Computed values

1. O vacancy whose neighbors include 2 N in place of 2 O, near the interface of a-Al$_2$O$_3$ on a-InGaZnO$_4$, z = 6.4 Å into amorphous InGaZnO$_4$, with z = 0 at interface 1: HISS (remark: one site in one model; shallow levels aren't counted; a nearby site is lower; a lower state of another sort isn't counted; includes a wider rearrangement of the stack; a more oxidized form may be more stable) stable charge state at the a-InGaZnO$_4$ VBM 6 e
2. V_O + S near the interface of a-SiO$_2$ on a-InGaZnO$_4$, z = 0.7 Å into amorphous InGaZnO$_4$, with z = 0 at interface 2: HSE06 (remark: one site in one model; shallow levels aren't counted) stable charge state at the a-InGaZnO$_4$ VBM 2 e, stable charge q with the Fermi energy at the amorphous InGaZnO$_4$ conduction-band edge 0.00 e